crystal; theory; nearest-neighbour distance from adsorbate Mo to surface Mo [Å]; shortest adsorbate-to-substrate C–Mo bond distance [Å]; shortest adsorbate-to-substrate O–Mo bond distance [Å]; r_max(Mo–C), adsorbate-internal bonds [Å]; r_max(C–O), adsorbate-internal bonds [Å]; d_Mo–O of the adsorbed species [Å]
Mo(CO)₃/Mo(110); rev-vdW-DF2; 2.57; 2.03; 2.09; 2.48; 1.34; 2.11